compound  symmetry  functional  E_mix (ref. Cu₂HgSiS₂Te₂ and Cu₂HgSiSe₂Te₂, both Fmm2) [meV per atom]
monoclinic Cu₂HgSiSeSTe₂  Cm, monoclinic  AM05  -2.861